DFT results

* matlockite (PbClF) [P4/nmm]: r2SCAN frequency of the highest optical mode at q = 0 neglecting LO–TO splitting 293 cm⁻¹, wavenumber of the most intense Raman band in the 120–400 cm⁻¹ region 163 cm⁻¹, differential Raman cross-section per unit volume of the most intense peak between 120 and 400 cm⁻¹ 174.6 10⁻⁹ per cm and steradian, total Raman dS/dΩ (non-LO modes, 120–400 cm⁻¹) 388.1 10⁻⁹ per cm and steradian, integrated intensity of the strongest Raman peak between 120 and 400 cm⁻¹ relative to the whole spectrum 38 %
* YCd2InS4 [R-3m]: HSE06 enthalpy of formation -1.1 eV per atom
* LiNiSb [P4/nmm]: r2SCAN enthalpy of formation -0.4 eV per atom
* RbB2F7 [C2]: r2SCAN, of the electrons alone, at long wavelengths birefringence 0.015, refractive index (RI) 1.313
* NaZr2S3Cl3 [P31m]: r2SCAN+rVV10 mass per unit volume 3.06 g/cm^3, formation energy ΔEcp relative to the most competing phases 87 meV/atom, atomization energy per atom 4.82 eV per atom
* Hg3As4O12 [P-31m]: r2SCAN mass per unit volume 6.96 g/cm^3, formation energy ΔEcp relative to the most competing phases 0 meV/atom, atomization energy per atom 3.57 eV per atom
* Y2AlSi3 [P6/mmm]: isotropic Eliashberg theory in r2SCAN isotropic Eliashberg Tc (r2SCAN) 4.6 K
* Pb2Al2Te5 [P-3m1], element: Te: r2SCAN average Te 3d5/2 screening shift 0.79 eV